AlH3Cl_ads → AlH3_ads + Cl_ads on aluminum-terminated RuAl(100)
functional: optB88-vdW//rev-vdW-DF2
remark: the same calculation in rev-vdW-DF2 missed its lab check
ETS − EIS, with the adsorbed reactant as initial state: 0.64 eV

surface reaction CCHCHCHCCH2CH2CO_ads → CCHCHCHCCHCH2CO_ads + H_ads on single-crystal Rh(111)
functional: RPBE//rev-vdW-DF2
ETS − EIS, with the adsorbed reactant as initial state: 0.88 eV

the reaction CH3C(C)CHC(C)CH2* → CH3C(C)CH* + CH2CC* on Ru(10-15)
functional: RPBE//rev-vdW-DF2
ETS − EIS, with the adsorbed reactant as initial state: 1.06 eV

formation of CHCCHCHC* and C* from CCHCHCCHC* on the Si-terminated (021) facet of TiSi2 in the C49 structure (axis convention a < c < b)
functional: optB88-vdW//rev-vdW-DF2
remark: the same calculation in rev-vdW-DF2 missed its lab check
ETS − EIS, with the adsorbed reactant as initial state: 1.67 eV

splitting of Ti(NH2)(HI)I2* into Ti(NH2)I2* + HI* on the mixed nitrogen/titanium-terminated TiN(100) surface
functional: rev-vdW-DF2
remark: this method missed its lab check; a bond is so stretched that an adsorbate may be little more than its pieces; the path may not begin at the reactant's pose
ETS − EIS, with the adsorbed reactant as initial state: 0.13 eV

surface reaction SiH2F2_ads → SiHF2_ads + H_ads on single-crystal Mo(111)
functional: rev-vdW-DF2
remark: this method missed its lab check; it probably has a faster way to split
ETS − EIS, with the adsorbed reactant as initial state: 0.07 eV
transition-state energy referenced to the vapour-phase reactant: -1.38 eV

reaction Co(tmeda)Cl* → Co(tmeda)* + Cl* on Co/Si-terminated CoSi(100), tmeda: tetramethylethylenediamine
functional: rev-vdW-DF2
remark: this method missed its lab check; the top lies below the separated reactants or products
ETS − EIS, with the adsorbed reactant as initial state: 0.40 eV

the reaction CH3CH(C)CH3* → CH3C(C)CH3* + H* on Al-terminated γ-TiAl(110)
functional: RPBE//rev-vdW-DF2
ETS − EIS, with the adsorbed reactant as initial state: 0.92 eV

the reaction CH3CHC* → CH2CHC* + H* on Al-terminated θ-CuAl2(001)
functional: optB88-vdW//rev-vdW-DF2
remark: the same calculation in rev-vdW-DF2 missed its lab check
ETS − EIS, with the adsorbed reactant as initial state: 0.97 eV

the reaction Ir(Me-amd)(CO)2* → Ir(CO)2* + Me-amd* on Ir(111), Me-amd: N,N'-dimethylacetamidinate
functional: rev-vdW-DF2
remark: this method missed its lab check; DFT didn't follow the whole path
ETS − EIS, with the adsorbed reactant as initial state: 0.31 eV
transition-state energy referenced to the vapour-phase reactant: -3.08 eV

decomposition of Co(CO)4* to Co(CO)3* + CO* on Si-terminated CoSi2(111) with an overlayer of 16.1 Si atoms nm⁻², 1.12 nm² of surface per periodic cell
functional: r2SCAN+rVV10//rev-vdW-DF2
remark: the same calculation in rev-vdW-DF2 missed its lab check on clean surfaces' barriers; the barrier may be too high, as the path starts above the reactants' lowest state
ETS − EIS, with the adsorbed reactant as initial state: 0.76 eV
reverse barrier height, Eb,rev, from products at infinite separation on the surface: 0.22 eV
transition-state energy referenced to the vapour-phase reactant: -0.95 eV

loss of one H atom from adsorbed CHCCHC to the Al/Ir-terminated IrAl(110) surface, leaving CCHCC* and H*
functional: optB88-vdW//rev-vdW-DF2
remark: the same calculation in rev-vdW-DF2 missed its lab check; a much lower path may exist
ETS − EIS, with the adsorbed reactant as initial state: 1.35 eV